HSE06 predicts that tetragonal HfO2:Si (P42/nmc, Si at 9.38% of cations) (no applied stress, one SQS realization with cell contents Hf29Si3O64) (remark: the same calculation in r2SCAN+rVV10 missed its lab check; the tetragonal cell is distorted, and is tetragonal only on average) has a mean static relative permittivity at constant strain of 29.3, a smallest principal static relative permittivity, strain-clamped of 17.9, an intermediate principal static dielectric constant at constant strain of 33.1 and a maximum principal value of the clamped static dielectric tensor (constant strain) of 36.9.